Within DFT (PBEsol), the (11-20) surface of Na2CdSTe (P3m1) (6.8 Å film) is found to have a surface energy σ of 0.40 J m-2.

the AlPtCa (100) surface (No. 62) (10.6-Å-thick slab) was studied in DFT (PBEsol), where its surface energy σ equals 1.34 J m-2.

The (111) surface of WMo (Fd-3m) (3.6 Å film) was studied in EAM (force field), where its surface energy σ equals 3.22 J m-2.

the Zn2IrMg (100) surface (No. 139) (3.8-Å-thick slab) was studied in r2SCAN meta-GGA, where its surface energy σ equals 1.19 J m-2.